Simulation summary

compound, symmetry, case, theory, result
orthorhombic AgInSTe, No. 24, -2% uniaxial strain along [100], r²SCAN, maximum first-shell Te–neighbour separation r_max 2.818 Å; mean ε_trans 0.785 %
AgNi3Cu2, P-3m1, -, r2SCAN+rVV10, enthalpy of formation 0.18 eV atom⁻¹